DFT results

## Ca24CuMg7O32 (Fmmm)
PBE0 results
volume: 13 Å³ per atom

## rossite (CaV2O6·4H2O)
r²SCAN results
bulk modulus: 45 GPa

## Sr5Ni8Co10O36 (P-1)
r2SCAN+U results
volume: 12 Å³ per atom

## manganese hafnium selenide (MnHf3Se7) (Pnma)
r2SCAN+rVV10 results
formation energy: -1.4 eV per atom

## Lu6Pd16In7 (Fm-3m)
r²SCAN results
density: 10.82 g/cm³
energy above competing phases: 72 meV/atom
cohesive energy: 4.50 eV/atom
states at Fermi level: 0.45 per eV per atom

## alpha-manganese sulphate
r2SCAN+U results
shear modulus: 37 GPa
Young's modulus: 94 GPa

## ordered K0.25Li0.75InTe2 (101) (P-4), terminated at a different atomic plane
r2SCAN+rVV10 results
surface energy: 0.4 J/m²

## MgNi21Pt42Ag8 intermetallic (P3m1)
r²SCAN results
magnetic moment: 0.1 μB per atom

## Zr2TaGa (Fm-3m)
r²SCAN results
volume: 20 Å³ per atom

## titanium tantalum oxide (TiTa2O7) (Ima2)
r²SCAN results
magnetic moment: 0.0 μB per atom

## Co2SiP (C2/m)
r²SCAN results
adsorption energy of H2O by r2SCAN: -0.44 eV
adsorption energy of H2O less that of NH3 by r2SCAN: 0.40 eV

## lutetium nickel germanide (Lu6Ni16Ge7) (Fm-3m)
r²SCAN results
magnetic moment: 0.0 μB per atom

## cadmium aluminum oxide (11-23) (R-3m)
r²SCAN results
surface energy: 0.7 J/m²

## KGeTaO5 (P21/c)
r²SCAN results
formation energy: -2.5 eV per atom

## actinium triiodide (101) (P21/m)
r2SCAN+rVV10 results
surface energy: 0.1 J/m²

## Th3LaCN3 (Pm-3m)
HSE06 results
formation energy: -1.3 eV per atom